Computed values

1. a free-standing (-111) film of 5 cation layers cut from monoclinic (P21/c) ZrO2, at +3% biaxial strain, bare: r2SCAN on r2SCAN+rVV10 geometries (remark: not checked against measurements) surface energy σ (mean of both faces, relative to the equally strained crystal) 1.26 J m-2, energy relative to the unstrained bulk monoclinic (P21/c) phase 426.1 meV per cation, energy of the corresponding bulk at the same strain with respect to unstrained monoclinic (P21/c) bulk 56.9 meV per cation, absolute difference in E_vac between the top and bottom surfaces 0.00 eV
2. a free-standing (001) film of 2 cation layers cut from monoclinic (P21/c) Hf0.5Zr0.5O2, Hf and Zr in alternate planes, with 2 × (O replaced by 2 F) on each face per 27 Å² cell: LDA on r2SCAN+rVV10 geometries (remark: not checked against measurements) surface energy σ (mean of both faces, relative to the crystal and free HF and H2O at 0 K) -1.04 J m-2, energy with respect to the bulk monoclinic (P21/c) phase and isolated HF and H2O molecules at 0 K -861.8 meV per cation, ΔE_bulk of the parent phase relative to the m-phase (P21/c) 0.3 meV per cation, formation energy of the F-substituted slab from the clean slab and HF with loss of H2O, per O replaced by 2 F (negative if favourable) -2.582 eV, absolute difference in E_vac between the top and bottom surfaces 0.10 eV
3. unsupported (101) nanosheet comprising 8 cationic layers of t-HfO2 (P42/nmc), orientation given for a 3.6 × 3.6 × 5.2 Å bulk cell, top and bottom each with 4 × (O exchanged for 2 F) per 45 Å²: r2SCAN+rVV10 (remark: not checked against measurements; it may have no barrier to the lower form; only metastable) surface energy σ (mean of both faces, relative to the crystal and free HF and H2O at 0 K) -0.95 J m-2, energy with respect to the bulk monoclinic (P21/c) phase and isolated HF and H2O molecules at 0 K -38.1 meV per cation, formation energy of the F-substituted slab from the clean slab and HF with loss of H2O, per O replaced by 2 F (negative if favourable) -1.750 eV, energy relative to the most stable structure found for this film 54 meV per cation, absolute difference in E_vac between the top and bottom surfaces 0.16 eV, ionisation energy minus that of the adsorbate-free film (taken from the bulk valence band edge, mean of both sides) 0.54 eV